Relaxed structures from a DFT study of C on Ga's site at the As core of the perfect 60° dislocation in GaAs (F-43m)

They can include metastable forms and reference structures, such as a clean host or a free molecule. Learned potentials proposed many of the starting structures, and made any amorphous part.

The defect in the dipole's cell (As288CGa287, charge +1), relaxed in r2SCAN:
576
Lattice="18.9511 -19.7375 -0.8986 22.6495 19.7375 0.508 0 0 16.0337" pbc="T T T"
As 24.822 -0.439 -0.223
As 23.015 -3.716 0.016
Ga 18.332 -2.88 0.004
Ga 25.322 -2.877 0.017
Ga 23.182 -6.181 0.142
As 16.091 -3.746 0.092
As 20.643 -16.857 0.206
Ga 23.007 -16.019 0.223
As 23.187 -13.56 0.235
Ga 25.563 -12.811 0.231
As 25.613 -10.309 0.22
Ga 20.924 -9.452 0.223
As 20.872 -6.992 0.166
As 27.96 -6.933 0.206
Ga 16.261 -6.188 0.226
As 30.34 -3.44 0.19
As 11.01 -0.587 0.226
Ga 16.12 -16.026 0.268
As 16.271 -13.572 0.327
Ga 18.575 -12.734 0.267
As 18.619 -10.279 0.268
Ga 27.953 -9.455 0.268
Ga 30.302 -5.998 0.273
Ga 14.062 -9.467 0.386
As 14.001 -7.043 0.39
Ga 11.603 -2.954 0.377
As 11.778 -10.274 0.512
Ga 32.884 -2.737 0.493
Ga 9.449 -6.316 0.6
As 40.48 -0.433 0.646
As 7.152 -7.042 0.72
As 9.428 -3.915 0.707
As 33.516 -0.315 0.732
Ga 35.929 0.452 0.692
As 36.459 2.879 0.837
Ga 5.17 -2.856 0.878
Ga 1.271 0.437 1.018
Ga 8.208 0.378 0.985
Ga 32.137 3.972 1.007
Ga 34.44 7.056 0.961
As 5.779 -0.454 1.077
As 8.843 2.77 1.128
As 29.905 3.103 1.142
As 32.13 6.362 1.06
Ga 27.564 7.07 1.241
Ga 29.811 10.284 1.16
Ga 11.376 3.475 1.281
As 11.321 6.01 1.258
Ga 13.659 6.93 1.335
As 13.661 9.447 1.279
As 27.522 9.492 1.256
Ga 25.329 13.585 1.339
Ga 25.447 3.738 1.414
As 18.409 6.153 1.412
As 25.315 6.184 1.354
Ga 20.716 6.982 1.406
As 20.67 9.444 1.377
Ga 16.007 10.275 1.351
Ga 22.974 10.279 1.351
As 23.027 12.737 1.379
As 16.07 12.763 1.354
Ga 18.431 13.562 1.395
As 25.507 16.04 1.415
As 16.26 2.841 1.477
As 23.212 2.855 1.507
Ga 18.565 3.689 1.499
As 18.638 16.027 1.453
Ga 21.016 16.87 1.457
As 14.429 -0.53 1.58
Ga 16.67 0.393 1.674
Ga 23.617 0.415 1.738
As 21.359 -0.446 1.758
As 28.276 -0.362 1.776
As 19.513 -3.716 2.03
Ga 21.794 -2.889 1.991
As 26.606 -3.664 2.065
Ga 14.913 -2.925 2.072
Ga 28.952 -2.775 2.123
Ga 30.276 0.895 2.067
Ga 19.533 -16.021 2.22
Ga 22.038 -12.732 2.241
As 22.092 -10.269 2.229
Ga 24.429 -9.473 2.218
As 17.414 -7.006 2.231
As 24.393 -6.993 2.159
Ga 19.695 -6.171 2.162
Ga 26.719 -6.146 2.186
As 17.201 -16.876 2.256
As 19.709 -13.563 2.26
Ga 15.177 -12.716 2.346
As 29.121 -10.32 2.297
Ga 17.479 -9.453 2.278
As 31.481 -6.887 2.309
As 15.192 -10.28 2.376
Ga 12.849 -6.231 2.399
As 12.711 -3.811 2.369
Ga 10.625 -9.488 2.529
Ga 33.859 -6.119 2.454
As 34.026 -3.633 2.503
As 10.589 -7.081 2.581
Ga 36.466 -2.857 2.564
As 37 -0.427 2.678
Ga 39.389 0.424 2.663
Ga 6.063 -6.212 2.752
Ga 8.435 -3.075 2.787
Ga 32.584 0.733 2.78
As 6.145 -3.781 2.857
Ga 35.46 3.803 2.862
As 35.535 6.227 2.945
As 2.306 -0.417 3.037
As 33.172 3.092 2.979
As 9.016 -0.706 3.061
Ga 4.684 0.431 3.067
As 5.211 2.861 3.104
Ga 7.654 3.619 3.137
Ga 30.995 7.121 3.086
As 30.959 9.525 3.143
Ga 28.763 3.898 3.164
As 7.764 6.105 3.16
As 28.72 6.307 3.228
Ga 10.141 6.892 3.24
As 12.673 2.721 3.327
As 24.111 9.452 3.348
Ga 12.49 10.321 3.262
Ga 26.391 10.299 3.277
As 26.419 12.736 3.326
As 26.599 2.908 3.424
Ga 14.996 3.648 3.436
As 14.884 6.13 3.362
As 21.884 6.156 3.415
Ga 17.213 6.971 3.403
Ga 24.163 7.002 3.362
As 17.183 9.447 3.364
Ga 19.512 10.266 3.382
As 19.574 12.732 3.398
Ga 21.903 13.566 3.393
Ga 24.44 16.89 3.436
Ga 13.144 0.259 3.47
As 19.767 2.855 3.528
Ga 22.042 3.7 3.496
As 22.105 16.025 3.456
As 17.883 -0.442 3.73
Ga 20.151 0.407 3.72
Ga 27.043 0.491 3.727
As 24.822 -0.44 3.786
As 23.016 -3.721 4.024
Ga 18.323 -2.877 4.008
Ga 25.322 -2.878 4.026
As 16.081 -3.743 4.096
As 20.649 -16.857 4.214
Ga 23.026 -16.025 4.209
As 23.19 -13.56 4.242
As 25.61 -10.283 4.24
Ga 20.927 -9.452 4.231
As 20.872 -6.993 4.173
As 27.961 -6.925 4.217
Ga 16.255 -6.185 4.232
Ga 23.185 -6.187 4.152
As 30.343 -3.436 4.199
Ga 16.122 -16.029 4.273
As 16.274 -13.574 4.333
Ga 25.553 -12.77 4.259
Ga 18.579 -12.737 4.272
As 18.621 -10.282 4.275
Ga 27.955 -9.443 4.282
Ga 30.304 -5.992 4.283
Ga 14.056 -9.456 4.39
As 13.99 -7.03 4.39
Ga 11.628 -3.002 4.414
As 11.1 -0.633 4.358
As 11.769 -10.256 4.515
Ga 32.889 -2.734 4.501
Ga 9.46 -6.347 4.628
As 7.154 -7.046 4.731
As 40.45 -0.434 4.667
As 33.526 -0.313 4.738
Ga 35.942 0.45 4.699
As 9.454 -3.962 4.752
As 36.462 2.878 4.843
Ga 5.163 -2.855 4.885
Ga 1.219 0.445 5.046
Ga 32.138 3.976 5.015
Ga 34.437 7.07 4.967
As 5.725 -0.443 5.082
Ga 8.146 0.344 5.085
As 8.829 2.75 5.146
As 32.13 6.366 5.067
As 29.906 3.105 5.15
Ga 27.563 7.069 5.25
Ga 29.809 10.283 5.171
Ga 11.358 3.466 5.287
As 11.318 6.009 5.266
Ga 13.656 6.93 5.341
As 13.66 9.448 5.287
As 27.52 9.491 5.265
Ga 25.327 13.585 5.347
Ga 25.446 3.737 5.422
As 18.408 6.153 5.42
As 25.314 6.183 5.363
Ga 20.714 6.981 5.414
As 20.67 9.443 5.386
Ga 16.006 10.275 5.36
Ga 22.974 10.279 5.36
As 23.025 12.736 5.388
As 16.068 12.763 5.364
Ga 18.428 13.561 5.405
As 25.502 16.037 5.427
As 16.253 2.84 5.481
As 23.211 2.855 5.516
Ga 18.558 3.688 5.506
As 18.63 16.026 5.465
Ga 21.005 16.867 5.471
As 14.421 -0.528 5.587
Ga 16.661 0.392 5.691
Ga 23.615 0.414 5.746
As 21.356 -0.447 5.765
As 28.277 -0.361 5.785
As 19.51 -3.716 6.034
Ga 21.791 -2.889 5.996
As 26.606 -3.664 6.075
Ga 14.919 -2.919 6.086
Ga 28.952 -2.775 6.132
Ga 30.278 0.896 6.072
Ga 19.532 -16.021 6.224
Ga 22.038 -12.734 6.247
As 22.092 -10.27 6.239
Ga 24.429 -9.474 6.242
As 17.412 -7.006 6.234
As 24.393 -6.994 6.176
Ga 19.693 -6.171 6.168
Ga 26.718 -6.146 6.199
As 17.2 -16.876 6.264
As 19.709 -13.563 6.27
Ga 15.177 -12.715 6.349
As 29.12 -10.321 6.307
Ga 17.478 -9.453 6.282
As 31.48 -6.888 6.319
As 15.19 -10.279 6.377
Ga 12.856 -6.244 6.42
As 12.73 -3.829 6.405
Ga 33.858 -6.119 6.464
As 34.025 -3.634 6.514
Ga 10.628 -9.492 6.55
As 10.594 -7.087 6.615
Ga 36.464 -2.857 6.578
As 36.997 -0.427 6.697
Ga 39.385 0.424 6.689
Ga 6.067 -6.207 6.759
Ga 8.453 -3.073 6.81
Ga 32.586 0.733 6.784
As 6.157 -3.775 6.86
Ga 35.462 3.801 6.865
As 35.536 6.226 6.944
As 2.286 -0.416 7.05
As 33.174 3.091 6.986
Ga 4.653 0.443 7.07
As 5.202 2.866 7.111
Ga 7.646 3.622 7.139
Ga 30.996 7.12 7.095
As 9.022 -0.705 7.156
Ga 28.763 3.898 7.172
As 7.761 6.106 7.172
As 28.72 6.307 7.236
Ga 10.138 6.891 7.246
As 30.961 9.523 7.152
As 12.664 2.714 7.329
Ga 12.489 10.32 7.271
Ga 26.392 10.301 7.285
As 26.422 12.738 7.333
As 26.599 2.909 7.432
Ga 14.989 3.643 7.441
As 14.881 6.125 7.369
As 21.883 6.156 7.423
Ga 17.21 6.968 7.411
Ga 24.162 7.003 7.371
As 17.181 9.445 7.373
As 24.112 9.453 7.356
Ga 19.511 10.264 7.39
As 19.573 12.731 7.407
Ga 21.901 13.565 7.402
Ga 24.433 16.889 7.444
Ga 13.124 0.248 7.481
As 19.766 2.855 7.534
Ga 22.041 3.7 7.504
As 22.1 16.024 7.467
As 17.885 -0.445 7.74
Ga 20.151 0.407 7.73
Ga 27.043 0.492 7.735
As 24.821 -0.439 7.793
As 23.014 -3.716 8.031
Ga 18.331 -2.879 8.019
Ga 25.32 -2.876 8.034
As 16.091 -3.748 8.104
As 20.636 -16.856 8.224
Ga 23 -16.019 8.203
Ga 20.923 -9.453 8.239
As 20.87 -6.992 8.181
As 27.959 -6.935 8.229
Ga 16.261 -6.189 8.241
Ga 23.181 -6.181 8.16
As 30.34 -3.441 8.209
Ga 16.121 -16.026 8.281
As 16.27 -13.571 8.339
As 23.185 -13.561 8.254
Ga 25.562 -12.814 8.292
Ga 18.575 -12.735 8.279
As 18.618 -10.28 8.282
As 25.613 -10.312 8.262
Ga 27.952 -9.457 8.297
Ga 30.301 -5.999 8.293
Ga 14.063 -9.468 8.4
As 14.002 -7.044 8.403
Ga 11.635 -3 8.439
As 11.78 -10.28 8.52
Ga 32.884 -2.737 8.511
As 11.106 -0.63 8.453
As 7.159 -7.045 8.738
Ga 9.458 -6.326 8.656
As 40.466 -0.433 8.69
As 33.517 -0.314 8.748
Ga 35.931 0.452 8.709
As 9.45 -3.929 8.799
Ga 5.162 -2.857 8.881
As 36.46 2.88 8.85
Ga 32.138 3.97 9.022
Ga 34.442 7.051 8.972
As 5.714 -0.442 9.077
Ga 1.25 0.44 9.08
As 32.131 6.36 9.074
Ga 8.112 0.361 9.156
As 8.817 2.75 9.153
As 29.905 3.101 9.157
Ga 29.813 10.282 9.179
Ga 11.353 3.464 9.287
As 11.314 6.003 9.273
Ga 13.654 6.923 9.348
Ga 27.564 7.07 9.258
As 13.658 9.442 9.296
As 27.523 9.493 9.273
Ga 25.447 3.738 9.43
As 18.406 6.15 9.428
As 25.315 6.184 9.371
Ga 20.714 6.98 9.423
As 20.669 9.442 9.394
Ga 16.004 10.272 9.368
Ga 22.973 10.279 9.368
As 23.027 12.736 9.396
As 16.067 12.761 9.373
Ga 18.428 13.56 9.415
Ga 25.329 13.585 9.353
As 25.501 16.039 9.433
As 16.253 2.833 9.484
As 23.212 2.856 9.523
Ga 18.559 3.685 9.514
As 18.632 16.025 9.476
Ga 21.009 16.869 9.485
As 14.423 -0.542 9.594
Ga 16.663 0.385 9.701
As 21.359 -0.445 9.774
As 28.275 -0.363 9.792
Ga 23.617 0.416 9.754
As 19.515 -3.717 10.045
Ga 21.794 -2.887 10.006
As 26.604 -3.665 10.082
Ga 14.931 -2.928 10.095
Ga 28.95 -2.777 10.14
Ga 30.275 0.894 10.081
Ga 19.528 -16.015 10.237
As 22.089 -10.271 10.246
Ga 24.424 -9.469 10.244
As 17.415 -7.007 10.245
As 24.39 -6.99 10.18
Ga 19.695 -6.171 10.178
Ga 26.716 -6.146 10.206
As 17.197 -16.874 10.274
As 19.703 -13.559 10.278
Ga 22.032 -12.734 10.257
As 29.114 -10.348 10.319
Ga 17.478 -9.454 10.292
As 31.476 -6.899 10.328
Ga 15.177 -12.719 10.36
As 15.193 -10.284 10.39
Ga 12.865 -6.259 10.431
As 12.744 -3.843 10.414
Ga 10.635 -9.523 10.548
Ga 33.854 -6.125 10.472
As 34.021 -3.638 10.522
As 10.611 -7.124 10.605
Ga 36.46 -2.858 10.586
As 36.989 -0.426 10.703
Ga 39.375 0.426 10.695
Ga 6.071 -6.219 10.766
Ga 32.582 0.732 10.795
As 6.161 -3.779 10.853
Ga 8.433 -3.022 10.862
Ga 35.461 3.799 10.876
As 33.173 3.089 10.995
As 35.536 6.222 10.957
As 2.345 -0.419 11.091
Ga 4.738 0.454 11.096
As 5.161 2.877 11.111
Ga 30.995 7.113 11.102
Ga 7.606 3.495 11.171
Ga 28.763 3.894 11.179
As 7.766 6.018 11.213
As 28.72 6.303 11.244
As 30.962 9.515 11.159
As 12.677 2.7 11.319
Ga 10.128 6.852 11.263
Ga 12.483 10.303 11.28
Ga 26.394 10.3 11.293
As 26.424 12.739 11.34
As 8.945 -0.582 11.378
As 26.598 2.907 11.44
As 14.88 6.117 11.375
As 21.885 6.157 11.431
Ga 17.212 6.966 11.42
Ga 24.164 7.004 11.379
As 17.181 9.442 11.381
As 24.113 9.454 11.364
Ga 19.511 10.264 11.399
As 19.575 12.731 11.415
Ga 21.905 13.566 11.41
Ga 13.13 0.247 11.484
As 19.768 2.855 11.542
Ga 15.007 3.637 11.451
Ga 22.043 3.701 11.512
As 22.111 16.026 11.478
Ga 24.448 16.89 11.459
As 17.89 -0.447 11.749
Ga 20.155 0.407 11.738
Ga 27.043 0.491 11.743
As 24.822 -0.439 11.802
As 23.015 -3.716 12.041
Ga 18.335 -2.881 12.029
Ga 25.321 -2.877 12.042
As 16.096 -3.749 12.117
As 20.633 -16.853 12.235
Ga 23 -16.019 12.234
Ga 20.923 -9.453 12.248
As 20.871 -6.993 12.19
As 27.958 -6.934 12.234
Ga 23.181 -6.181 12.168
As 30.339 -3.442 12.216
Ga 16.12 -16.026 12.292
As 23.182 -13.559 12.262
Ga 25.554 -12.793 12.277
Ga 18.573 -12.734 12.29
As 18.618 -10.279 12.292
As 25.608 -10.3 12.257
Ga 27.951 -9.456 12.299
Ga 16.264 -6.19 12.252
Ga 30.3 -6 12.3
As 16.27 -13.572 12.351
Ga 14.063 -9.472 12.411
As 14.005 -7.048 12.418
Ga 11.638 -3.012 12.437
As 11.779 -10.278 12.536
Ga 32.883 -2.738 12.519
As 11.114 -0.63 12.477
Ga 9.469 -6.395 12.633
As 7.155 -7.057 12.746
As 9.478 -4.011 12.746
As 40.457 -0.432 12.689
Ga 35.928 0.451 12.718
As 33.515 -0.315 12.757
Ga 5.242 -2.845 12.885
As 36.46 2.878 12.861
Ga 32.137 3.97 13.031
Ga 34.441 7.052 12.985
As 6.026 -0.347 13.085
C 8.097 0.231 13.083
Ga 1.233 0.444 13.076
As 8.669 2.335 13.147
As 32.13 6.36 13.084
As 29.905 3.102 13.167
Ga 29.81 10.271 13.186
Ga 11.409 3.364 13.317
As 11.294 5.936 13.284
Ga 27.563 7.065 13.266
As 13.65 9.422 13.304
As 27.52 9.487 13.281
Ga 25.447 3.736 13.439
As 18.41 6.152 13.437
As 25.314 6.182 13.379
Ga 13.648 6.892 13.359
Ga 20.717 6.983 13.43
As 20.674 9.446 13.402
Ga 15.999 10.261 13.376
Ga 22.979 10.284 13.376
As 23.037 12.745 13.403
As 16.063 12.753 13.38
Ga 18.426 13.556 13.422
Ga 25.344 13.598 13.36
As 25.546 16.062 13.436
As 16.261 2.833 13.497
As 23.211 2.855 13.532
Ga 18.565 3.686 13.522
As 18.63 16.023 13.482
Ga 21.007 16.868 13.49
As 14.424 -0.537 13.605
Ga 16.667 0.383 13.706
As 21.361 -0.446 13.782
As 28.275 -0.363 13.801
Ga 23.619 0.415 13.763
Ga 21.795 -2.887 14.016
As 19.516 -3.717 14.055
As 26.605 -3.665 14.091
Ga 14.928 -2.925 14.103
Ga 28.951 -2.777 14.148
Ga 30.274 0.895 14.091
Ga 19.529 -16.014 14.249
Ga 24.425 -9.469 14.249
As 24.39 -6.991 14.188
Ga 19.697 -6.171 14.187
Ga 26.717 -6.146 14.213
As 17.197 -16.874 14.283
As 19.703 -13.558 14.288
Ga 22.032 -12.733 14.267
As 22.09 -10.27 14.255
As 29.116 -10.344 14.318
Ga 17.479 -9.454 14.303
As 17.416 -7.008 14.256
As 31.477 -6.897 14.334
Ga 15.177 -12.719 14.371
As 15.193 -10.284 14.401
Ga 12.86 -6.254 14.437
As 12.739 -3.836 14.422
Ga 33.855 -6.125 14.479
As 34.022 -3.638 14.529
Ga 10.633 -9.511 14.565
As 10.603 -7.109 14.624
Ga 36.461 -2.858 14.593
Ga 8.424 -3.098 14.732
As 36.989 -0.426 14.71
Ga 39.376 0.426 14.701
Ga 6.057 -6.227 14.77
As 8.878 -0.657 14.83
Ga 32.581 0.732 14.805
As 6.141 -3.793 14.879
Ga 35.461 3.799 14.886
As 2.382 -0.418 15.032
As 33.172 3.09 15.004
As 35.536 6.223 14.969
Ga 4.791 0.452 15.093
As 5.175 2.88 15.144
Ga 7.618 3.505 15.131
Ga 30.996 7.116 15.112
Ga 28.763 3.896 15.189
As 7.769 6.028 15.155
As 30.961 9.519 15.169
As 28.72 6.305 15.253
Ga 10.131 6.859 15.258
Ga 12.485 10.306 15.286
Ga 26.39 10.295 15.301
As 26.414 12.732 15.35
As 12.699 2.701 15.374
As 26.598 2.908 15.449
As 14.885 6.124 15.389
As 21.884 6.156 15.44
Ga 17.216 6.97 15.427
Ga 24.163 7.001 15.388
As 17.183 9.446 15.389
As 24.11 9.451 15.373
Ga 19.514 10.267 15.406
As 19.578 12.733 15.422
Ga 21.909 13.569 15.416
Ga 13.153 0.241 15.518
Ga 15.018 3.647 15.461
Ga 22.043 3.7 15.521
As 22.12 16.028 15.477
Ga 24.461 16.894 15.451
As 19.769 2.855 15.552
Ga 20.157 0.408 15.746
As 17.893 -0.445 15.754
Ga 27.043 0.491 15.752
